Calculations on an O atom (bonded to 1 In and 3 Zn at 1.94 to 2.28 Å) in amorphous oxide with a metal composition of In:Ga:Zn = 1:1:2 (defect-free, quenched sample 6) with HSE06 on r2SCAN geometries (remark: such values missed their lab check; a learned potential made the glass) yield a ¹⁷O quadrupolar coupling constant C_Q of -2.95 MHz.